Simulation summary

r²SCAN+U+rVV10 predicts that CuMnBr5 (space group C2/c, no. 15) has an unscreened plasma frequency of 0.60 eV, an RMS Fermi velocity of 1.08 ×10⁵ m/s, a ρ·λ of 162 ×10⁻¹⁶ Ω m², a smallest intraband plasma frequency of 0.49 eV, a maximum Drude plasma frequency of 0.65 eV and a product of bulk resistivity and mean free path (ρ0λ) along the optimal axis of 130 ×10⁻¹⁶ Ω m².
r²SCAN predicts that Pt2Ag5Au4 (space group P2/m, no. 10) has a Fermi-level DOS projected onto Pt 5d orbitals (per eV per Pt atom) of 0.50, a Fermi-level DOS projected onto Ag 4d orbitals (per eV per Ag atom) of 0.036 and a Fermi-level DOS projected onto Au 5d orbitals (per eV per Au atom) of 0.11.
HSE06 predicts that NiTiS2 (space group Pnma) has a computed min. direct gap of 0.50 eV, a computed Eg (with SOC) of 0.31 eV and a computed spin-orbit-corrected direct band-gap energy of 0.49 eV.
r²SCAN predicts that Cs2NpW3O12 (space group R-3m, no. 166) has a distance to the convex hull of 39 meV atom⁻¹, an E_coh per atom of 6.12 eV/atom, a mass per unit volume of 6.98 g/cm^3 and an energy of formation including the spin-orbit interaction of -2.578 eV/atom.